Simulation summary

We ran rev-vdW-DF2 on H substituting for one Ti atom at a depth of 0.8 Å in Si/Ti-terminated TiSi(210) (axes b < c < a, H sits at the side of the vacancy, whose formation is included) and found that its height h of H above the top atoms of the bare surface is 0.56 Å, its off-site relaxation distance of hydrogen is 2.21 Å, its H–Si nearest-neighbour distance is 1.61 Å, its H–Ti nearest-neighbour distance is 1.97 Å, its atoms-in-molecules (AIM) charge of hydrogen is -0.61 e and its maximum host-atom displacement Δr_max is 0.17 Å. When H in place of one Mo atom 2.1 Å below the Mo(110) surface (H sits at the side of the vacancy, whose formation is included) is calculated with rev-vdW-DF2 (remark: metastable, as the impurity lies lower away from the site), the height h of H above the top atoms of the bare surface is -3.06 Å, the off-site relaxation distance of hydrogen is 1.27 Å, the H–Mo nearest-neighbour distance is 1.90 Å, the atoms-in-molecules (AIM) charge of hydrogen is -0.36 e and the maximum host-atom displacement Δr_max is 0.12 Å.